First-principles data

HSE06 hybrid DFT gives the point defect Cr$_{Hf}$ in baddeleyite-type HfO$_2$ (μ$_{tot}$(q = 0) = 2 μB, μ$_{tot}$(q = -1) = 3 μB) a total mass-weighted distortion ΔQ (0/-1) of 2.17 amu^½ Å and a maximum ionic displacement between the 0 and -1 charge states of 0.13 angstrom.